DFT results

We ran v2-sregTM on a K dopant on a Ti site in C54 TiSi<sub>2</sub> in Fddd, #70 (K doping level: 6.25%) and found that its density of states within about 0.4 eV of the Fermi level is 0.386 states/eV per atom.

When C substituting for N in Hf4InGaN2 in P-6m2 (1 in 8) is calculated with DFT-LDA, the density of states within about 0.4 eV of the Fermi level is 0.333 states/eV per atom.

When WSnS<sub>2</sub>Se<sub>2</sub> in P-6m2, no. 187 is calculated with BEEF-vdW (remark: doubtful: it relaxed to a cell whose proportions differ from the given one's by over 8%), the density of states within about 0.4 eV of the Fermi level is 0.358 states/eV per atom.

We ran HSE06 hybrid DFT on Zn substituting for Al (site 2 of 4) in Sr2Ga3Al5 in C222 (1 in 15) and found that its density of states within about 0.4 eV of the Fermi level is 0.204 states/eV per atom.

We ran r2SCAN meta-GGA on ordered Sc<sub>2</sub>PSe<sub>0.25</sub>S<sub>0.75</sub> in Fmm2, no. 42 and found that its density of states within about 0.4 eV of the Fermi level is 0.363 states/eV per atom and its energy of mixing from Sc2PSe and Sc2PS in the Pmmn structure is 3.344 meV/atom.

When Ca<sub>2</sub>Pt<sub>7</sub>GaSi<sub>3</sub> in I-4m2, no. 119 is calculated with DFT-LDA, the density of states within about 0.4 eV of the Fermi level is 0.289 states/eV per atom.

We ran HISS on Tl substituting for Ga in SrIn6Ga2 in P4/mmm (1 in 8) and found that its density of states within about 0.4 eV of the Fermi level is 0.369 states/eV per atom.

We ran r²SCAN+SOC on neutral As<sub>i</sub> in CuGeAsTe in R3m, no. 160 (28-atom cell) and found that its density of states within about 0.4 eV of the Fermi level is 0.352 states/eV per atom.

When neutral V<sub>B</sub> (site 1 of 2) in Ba<sub>2</sub>YbB<sub>2</sub>O<sub>6</sub>Cl in P2<sub>1</sub>/m, no. 11 (48-atom cell) is calculated with TM, the density of states within about 0.4 eV of the Fermi level is 0.265 states/eV per atom.

When Ru substituting for Pt (11-fold site) in Pt2Si in P31m (1 in 18) is calculated with r2SCAN meta-GGA, the density of states within about 0.4 eV of the Fermi level is 0.252 states/eV per atom.

When Pt<sub>V</sub> in L12 VIr<sub>3</sub> (1 in 8) is calculated with SOGGA, the density of states within about 0.4 eV of the Fermi level is 0.719 states/eV per atom.

We ran mBEEF on neutral V<sub>Pt</sub> (next to 7 Al and 1 Ni) in Pt<sub>3</sub>NiCuAl<sub>7</sub> in Amm2, no. 38 (24-atom cell) and found that its density of states within about 0.4 eV of the Fermi level is 0.385 states/eV per atom.